Calculated properties

Si4GeC [Pm] by MS2 (remark: doubtful: it includes the strain energy of another functional's geometry) -> E_form 0.48 eV atom⁻¹
Al7AsSb6 [R3m], zinc-for-aluminum substitution (Zn_Al) (site 1 of 7), doped with 14.3% zinc by TPSS -> computed energy gap between occupied and unoccupied states 0.000 eV